compound	symmetry	case	theory	remark	result
BiAs<sub>3</sub>S<sub>2</sub>Te<sub>4</sub>	R3m	-	LDA	-	volume 25.0 Å³ per atom
KGaO<sub>2</sub>	P6<sub>3</sub>/mmc	-	PBEsol	-	mean electron mass 0.32 electron masses
SnTi<sub>2</sub>Se<sub>6</sub>	C2/m	-	rVV10	-	energy of formation -0.78 eV per atom
KGeSb	P6<sub>3</sub>mc	-	MACE-MPA-0 (machine-learned potential)	-	bulk modulus 31 GPa
K<sub>2</sub>GaYO<sub>4</sub>	P2/m	-	r²SCAN	doubtful	hole mass (harmonic mean over directions) 1.118 m_e
SrZrSb	I4/mmm	-	HSE06	-	lowest optical phonon at the zone centre (negative if imaginary) 78.68 cm⁻¹
RbAlSe2	I4/mcm	-	PBEsol	-	long-wavelength refractive index (mean over directions) 2.220; birefringence (extraordinary less ordinary index) 0.202
TaRuNiCu	Pmmm	on the lattice of TaRuPtCu	AM05	-	net moment 0.00 μB per atom